- Rb2CePuS4 (space group P2/m): HSE06 hybrid DFT theoretical band gap 2.24 eV
- Mg2Pt4Si3 (space group Cmce): r2SCAN meta-GGA volume 15.6 Å³ per atom
- BaAlRuO6 (space group P312): r2SCAN meta-GGA elastic constant (C11) 207 GPa, elastic constant (C12) 106 GPa, elastic constant (C13) 46.8 GPa, elastic constant (C33) 99.9 GPa, elastic constant (C44) 29.9 GPa, elastic constant (C15) -18.6 GPa
- CrCo2Rh (space group I-4m2): r2SCAN meta-GGA (remark: metallic, and in good metals electrons carry most of the heat) bulk over shear modulus 1.67, longitudinal sound speed 5.83 km/s, transverse sound speed 3.36 km/s, mean sound speed 3.73 km/s, Debye temperature 482 K, minimum lattice thermal conductivity 1.3 W/(m K)
- Na3Sc2TcO6 (space group C2/m): r2SCAN meta-GGA mean electron mass 5.60 electron masses
- Ta7In (space group Cmmm): r2SCAN meta-GGA energy of formation -0.01 eV per atom
- Au2(Se6)(AsF6)2 (space group P-1): r²SCAN+rVV10 hole density of states mass 7.8 m_e, effective density of valence states at 300 K 5.5e+20 per cm³, distance to the next valence band 0.57 eV
- SrIrIn5 (space group P4/mmm): r2SCAN meta-GGA shear modulus 37.5 GPa, Young's modulus 93.9 GPa, Poisson ratio 0.25, density 8.28 g/cm³, hydrostatic bulk modulus 62.6 GPa, universal anisotropy index 0.08
- Sr13Y6F43 (space group R3): r2SCAN meta-GGA energy above hull 14 meV/atom, cohesive energy 5.70 eV/atom, density 4.69 g/cm³
- Sc4AuC2 (space group Cmcm): r2SCAN meta-GGA mean Bader basin volume (Sc) 11.3 Å³, mean Bader basin volume (Au) 33.0 Å³, mean Bader basin volume (C) 19.1 Å³
- TaRuAs (space group Pnma): r2SCAN meta-GGA mean Bader basin volume (Ta) 14.1 Å³, mean Bader basin volume (Ru) 15.8 Å³, mean Bader basin volume (As) 15.6 Å³
- Ca5V3O12(O2) (space group P6_3/m): r2SCAN meta-GGA mean Bader basin volume (Ca) 12.1 Å³, mean Bader basin volume (V) 7.4 Å³, mean Bader basin volume (O) 14.9 Å³
- Li8TcO6 (space group R-3): HSE06 hybrid DFT theoretical band gap 3.51 eV
- SrCaFeO4 (space group I4mm): r²SCAN+U plasma frequency 2.50 eV, rms Fermi velocity 5.87 ×10⁵ m/s, resistivity times mean free path 46.9 ×10⁻¹⁶ Ω m², lowest plasma frequency 0.80 eV, highest plasma frequency 3.01 eV, resistivity times mean free path along best axis 32.6 ×10⁻¹⁶ Ω m²
- Ni5GeB2 (space group I4/mcm): r2SCAN meta-GGA quadrupole coupling size (B) 0.174 MHz, highest NQR line (B) 0.096 MHz
- La2Fe2Si2B (space group C2/m): r2SCAN meta-GGA plasma frequency 1.79 eV, rms Fermi velocity 2.55 ×10⁵ m/s, resistivity times mean free path 42.9 ×10⁻¹⁶ Ω m², lowest plasma frequency 1.00 eV, highest plasma frequency 2.33 eV, resistivity times mean free path along best axis 26.7 ×10⁻¹⁶ Ω m²